Computed values

Within r2SCAN and r2SCAN+rVV10, monoclinic Tl4GeS4 (Cc, no. 9) is found to have a largest electro-optic tensor element rij of 12.6 pm/V, a maximum electro-optic figure of merit n³r of 268 pm/V and a maximum electro-optic figure of merit n³r/ε (ε along the field) of 7.97 pm/V.
orthorhombic Ca2Ga2O5 (Ima2, no. 46) was studied in r²SCAN, where its largest electro-optic tensor element rij equals 2.25 pm/V, its maximum electro-optic figure of merit n³r equals 15.2 pm/V and its maximum electro-optic figure of merit n³r/ε (ε along the field) equals 0.89 pm/V.
Within r2SCAN and r2SCAN+U, hexagonal Mg2Mo3O8 (P63mc, no. 186) is found to have a largest electro-optic tensor element rij of 3.16 pm/V, a maximum electro-optic figure of merit n³r of 36.2 pm/V and a maximum electro-optic figure of merit n³r/ε (ε along the field) of 3.60 pm/V.
Within r2SCAN and r2SCAN+rVV10, cubic thallium tantalum selenide (I-43m, no. 217) is found to have a largest electro-optic tensor element rij of 0.40 pm/V, a maximum electro-optic figure of merit n³r of 7.74 pm/V, a maximum electro-optic figure of merit n³r/ε (ε along the field) of 0.44 pm/V and a real part of the refractive index of 2.69.
Within r2SCAN and r2SCAN+rVV10, orthorhombic BaCaMgSbP (Cmc21, no. 36) is found to have a largest electro-optic tensor element rij of 4.57 pm/V, a maximum electro-optic figure of merit n³r of 110 pm/V and a maximum electro-optic figure of merit n³r/ε (ε along the field) of 6.65 pm/V.
Within r²SCAN, ZrRhSb (F-43m) is found to have a largest electro-optic tensor element rij of 0.72 pm/V, a maximum electro-optic figure of merit n³r of 41.9 pm/V, a maximum electro-optic figure of merit n³r/ε (ε along the field) of 1.94 pm/V and a real part of the refractive index of 3.883.
Within r²SCAN, monoclinic BaGaAlO4 (C2, no. 5) is found to have a largest electro-optic tensor element rij of 2.83 pm/V, a maximum electro-optic figure of merit n³r of 14.7 pm/V and a maximum electro-optic figure of merit n³r/ε (ε along the field) of 1.50 pm/V.
Within r2SCAN and r2SCAN+rVV10, MgZn2Te3 (Cc) is found to have a largest electro-optic tensor element rij of 3.60 pm/V, a maximum electro-optic figure of merit n³r of 63.1 pm/V and a maximum electro-optic figure of merit n³r/ε (ε along the field) of 6.82 pm/V.